| formula | system | method | remark | energy of the transition state relative to the neutral passivated site alone and HCl in the gas [eV] | reaction energy from separated reactants to separated products [eV] |
|---|---|---|---|---|---|
| a C dangling bond (backed by three Si) near the interface of SiO2 on the polar faces of 4H-SiC | 0.8 Å into the 4H-SiC from interface 2, the C face, (000-1), of 4H-SiC against SiO2, total charge 0, reaction: C-H + HCl → C-Cl + H2 | RPBE | one path at one site in one model; an end point may not be fully relaxed; not checked against measurements | 7.15 | 2.58 |